Simulation summary

an O vacancy with added H near the interface of amorphous HfO2 on amorphous In2O3 (6.5 Å into the amorphous In2O3 from interface 1) was studied in TASK (remark: one site in one model; the glass itself may hold the carrier; the passivant doesn't stay bonded at the defect; a nearby site is lower; a lower state of another sort isn't counted; its depth differs with its charge; the same calculation in HSE06 missed its lab check), where its E(+3/+1) − E<sub>V</sub>, with E<sub>V</sub> of amorphous In<sub>2</sub>O<sub>3</sub> equals 1.87 eV.